With DFT-HSE06, we obtain for the (110) surface of KBr3 [P-1] (10.9 Å film) a theoretical smallest valence-to-conduction band gap at the same k-point of 2.860 eV.
With HSE12s, we obtain for the (100) face of Al2InAs3 [Cmc21, #36] (12.3 Å thin film) a theoretical smallest valence-to-conduction band gap at the same k-point of 2.424 eV.
Calculations on Ba2GeNAs [P21/m, #11] with DFT-HSE06 yield a theoretical smallest valence-to-conduction band gap at the same k-point of 0.708 eV.
With HISS, we obtain for the (010) face of Ca6SeTe5 [C2/m, #12] (13.2 Å thin film) a theoretical smallest valence-to-conduction band gap at the same k-point of 2.633 eV.
Calculations on a 2D form of Bi2PbPo4 [R-3m, #166] (2-layer stack) with DFT-HSE06 yield a theoretical smallest valence-to-conduction band gap at the same k-point of 0.558 eV.
Calculations on a 2D form of orthorhombic SiAs2 (3-layer stack) with HSE06+D3 yield a theoretical smallest valence-to-conduction band gap at the same k-point of 1.829 eV.
With DFT-r2SCAN, we obtain for the (11-20) face of ZrMgO3 [R-3, #148] (5.3 Å thin film) a theoretical smallest valence-to-conduction band gap at the same k-point of 4.697 eV.
With HISS, we obtain for the (100) face of Sn2Te5 [C2/m, #12] (11.7 Å thin film) a theoretical smallest valence-to-conduction band gap at the same k-point of 1.535 eV.
Calculations on a 2D form of Ga2InTe3 [Cm, #8] (1L) with HSEsol+SOC yield a theoretical smallest valence-to-conduction band gap at the same k-point of 1.970 eV.
With MGGAC, we obtain for the (100) face of K5H4F [Immm, #71] (7.8 Å thin film) (remark: doubtful) a theoretical smallest valence-to-conduction band gap at the same k-point of 3.883 eV.
With DFT-PBEsol, we obtain for Cs2CdGeTe4 [I-42m] a theoretical smallest valence-to-conduction band gap at the same k-point of 1.019 eV.
With HSE03, we obtain for the (010) face of TlSrO2Br [P21/m, #11] (8.7 Å thin film) a theoretical smallest valence-to-conduction band gap at the same k-point of 3.254 eV.